transition-state theory on PBE0-D3(BJ) with Lindemann falloff gives the gas-phase reaction HCHO → CO + H2 (remark: the same calculation in ωB97M-V missed its lab check on main-group rates) a log10 of the pressure-dependent rate constant in s⁻¹ at 300 °C and 100 Pa of N₂ of -20.1.